Computed values

amorphous InGaZnO4 of low density (5.53 g/cm³), Zn atom (neighbours O at 1.90, 1.99, 2.02, 2.21 and 2.36 Å; nearest metal Ga at 2.78 Å), defect-free, quenched sample 5 | LAK ΔSCF on r2SCAN geometries (remark: not checked against measurements; a learned potential made the glass) | Zn 2p binding energy relative to the average for zinc in the defect-free film: 0.11 eV